First-principles data

[optB88-vdW//r2SCAN+rVV10] clean W(110), reaction Hf(NMe2)4 → C8H23HfN4* + H* (by C-H scission; Hf(NMe2)4 = tetrakis(dimethylamido)hafnium) at a full inhibitor layer of aniline (bound by aniline → C6H6N* + ½ H2; 2.0 per nm²), less one molecule per cell,, 1.48 nm² cell (remark: not checked against measurements): reaction energy with the products still adsorbed, referenced to the separated reactants = -3.18 eV
[optB88-vdW//rev-vdW-DF2] reaction Co(EtCp)* → Co(cyclo[C(CHCH3)CHCHCHCH])* + H* on Co(0001) (remark: this method puts whole depositions too far uphill): reaction energy with each species adsorbed separately = 0.35 eV
[HSE06-D3(BJ)//r2SCAN+rVV10] 4H-polytype SiC, (0001) surface with bilayer steps, remaining dangling bonds terminated by H, reaction SiCl2(g) → SiCl2* (addition to dangling bonds; the Si atom bridges the two sites) at two neighbouring atoms of a step's edge (bare C and bare C), 2.62 nm² cell (remark: not checked against measurements; other bonds change too): reaction energy relative to the separated reactants = -3.01 eV
[r2SCAN+rVV10] adsorbate-free (010) face of NiSi (Miller indices referred to the Pnma cell with b shortest), reaction Ru(tmm)(CO)3 → Ru(tmm)(CO)2* + CO* (Ru(tmm)(CO)3 = tricarbonyl(trimethylenemethane)ruthenium) at a full inhibitor layer of aniline (bound by aniline → C6H6N* + H*; 2.7 per nm²), 1.13 nm² cell (remark: not checked against measurements; the slab has a lower form): reaction energy with the products still adsorbed, referenced to the separated reactants = 0.13 eV
[rev-vdW-DF2] splitting of chemisorbed COOH into adsorbed CO2 and a hydrogen adatom on Si-terminated Mo3Si(110) (remark: not checked against measurements): reaction energy with each species adsorbed separately = 0.07 eV
[rev-vdW-DF2] CH3NH* → CH3N* + H* on Co/Si-terminated CoSi(100) (remark: not checked against measurements): reaction energy with each species adsorbed separately = 0.49 eV
[r2SCAN+rVV10//rev-vdW-DF2] the reaction cyclo[CH(O)CH2CHCHCHCH2CH2CH]* → cyclo[CH(O)CH2CHCHCHCHCH2CH]* + H* on Cu(111) (remark: not checked against measurements): reaction energy with each species adsorbed separately = 0.03 eV
[HSE06-D3(BJ)//r2SCAN+rVV10] a-HfO2 with an OH site density of 6.7 sites/nm², reaction HfCl4 → HfCl3* + Cl* at a full inhibitor layer of butylamine (bound by BuNH2 + OH* → C4H10N* + H2O; 4.2 per nm²), 1.19 nm² cell (remark: not checked against measurements; one patch of a glass that a learned potential made; other bonds change too): reaction energy with the products still adsorbed, referenced to the separated reactants = -2.33 eV